{"formula": "Cl transfer from Al(CH3CH(CH2)CH3)2Cl* to the Al/Rh-terminated RhAl(110) surface to give Al(CH3CH(CH2)CH3)2* and Cl*", "xc": "harmonic transition-state theory on rev-vdW-DF2", "remark": "this method missed its lab check on barriers; an adsorbate has partly split", "log10 of the rate constant of the forward reaction in s⁻¹ at 200 °C": 10.0, "log10 of the rate constant of the forward reaction in s⁻¹ at 300 °C": 10.5, "log10 of the rate constant of the forward reaction in s⁻¹ at 400 °C": 10.8}
{"formula": "the reaction CHCNCH* → CHNC* + CH* on Ir(111)", "xc": "harmonic transition-state theory on optB88-vdW//rev-vdW-DF2", "remark": "the same calculation in rev-vdW-DF2 missed its lab check on barriers", "log10 of the rate constant of the forward reaction in s⁻¹ at 200 °C": 0.4, "log10 of the rate constant of the forward reaction in s⁻¹ at 300 °C": 2.6, "log10 of the rate constant of the forward reaction in s⁻¹ at 400 °C": 4.2, "log10 of the reverse reaction rate per site in s⁻¹ at unit coverages and 300 °C": 2.7}
{"formula": "OH* dissociation to H* and O* on the Ru(10-11) surface", "xc": "harmonic transition-state theory on optB88-vdW//rev-vdW-DF2", "remark": "the same calculation in rev-vdW-DF2 missed its lab check on barriers", "log10 of the rate constant of the forward reaction in s⁻¹ at 200 °C": 6.4, "log10 of the rate constant of the forward reaction in s⁻¹ at 300 °C": 7.6, "log10 of the rate constant of the forward reaction in s⁻¹ at 400 °C": 8.4, "log10 of the reverse reaction rate per site in s⁻¹ at unit coverages and 300 °C": 2.1}
{"formula": "reaction Mo(CH2CHCH2)Cp(CO)2* + H* → MoCp(CO)2* + CH3CHCH2* on Mo(110) precovered with 11.4 H per nm²", "case": "A = 1.75 nm²", "xc": "harmonic transition-state theory on rev-vdW-DF2", "remark": "this method missed its lab check on clean surfaces' barriers; an adsorbed state may be short-lived; the path may rise further; only an estimate, as no saddle converged; may be too fast, as any rise to the separated fragments isn't counted", "base-10 logarithm of the per-site forward rate constant in s⁻¹ at 200 °C and unit coverages": -10.5, "base-10 logarithm of the per-site forward rate constant in s⁻¹ at 300 °C and unit coverages": -6.0, "base-10 logarithm of the per-site forward rate constant in s⁻¹ at 400 °C and unit coverages": -2.9}
{"formula": "SiBr2I* → SiBr2* + I* on the Si-terminated TaSi2(10-12) surface", "xc": "harmonic transition-state theory on optB88-vdW//rev-vdW-DF2", "remark": "the same calculation in rev-vdW-DF2 missed its lab check on barriers", "log10 of the rate constant of the forward reaction in s⁻¹ at 200 °C": 11.7, "log10 of the rate constant of the forward reaction in s⁻¹ at 300 °C": 11.8, "log10 of the rate constant of the forward reaction in s⁻¹ at 400 °C": 11.9}
{"formula": "reaction Rh(Me-amd)(CO)2* → Rh(CO)2* + Me-amd* on Rh(111)", "case": "Me-amd: N,N'-dimethylacetamidinate", "xc": "harmonic transition-state theory on optB88-vdW//rev-vdW-DF2", "remark": "the same calculation in rev-vdW-DF2 missed its lab check on barriers", "log10 of the rate constant of the forward reaction in s⁻¹ at 200 °C": 9.8, "log10 of the rate constant of the forward reaction in s⁻¹ at 300 °C": 10.2, "log10 of the rate constant of the forward reaction in s⁻¹ at 400 °C": 10.6, "log10 of the reverse reaction rate per site in s⁻¹ at unit coverages and 300 °C": 9.3, "log10 γ at 300 °C, γ = reaction probability per gas-surface collision": 0.0}
{"formula": "CH3CH(CH3)NC(CH3)NC(CH3)CH3* → CH3CH(CH3)NC(CH3)NC(CH2)CH3* + H* on Al/Ni-terminated NiAl(110)", "xc": "harmonic transition-state theory on rev-vdW-DF2", "remark": "this method missed its lab check on barriers", "log10 of the rate constant of the forward reaction in s⁻¹ at 200 °C": 6.3, "log10 of the rate constant of the forward reaction in s⁻¹ at 300 °C": 7.5, "log10 of the rate constant of the forward reaction in s⁻¹ at 400 °C": 8.3, "log10 of the reverse reaction rate per site in s⁻¹ at unit coverages and 300 °C": 5.0, "log10 γ at 300 °C, γ = reaction probability per gas-surface collision": 0.0}
{"formula": "the reaction Si2H6* + Cl* → SiH3SiH2* + HCl* on Cu(111)", "xc": "harmonic transition-state theory on r²SCAN+rVV10//rev-vdW-DF2", "remark": "the same calculation in rev-vdW-DF2 missed its lab check on barriers; an adsorbate has partly split", "base-10 logarithm of the per-site forward rate constant in s⁻¹ at 200 °C and unit coverages": 0.9, "base-10 logarithm of the per-site forward rate constant in s⁻¹ at 300 °C and unit coverages": 3.0, "base-10 logarithm of the per-site forward rate constant in s⁻¹ at 400 °C and unit coverages": 4.5}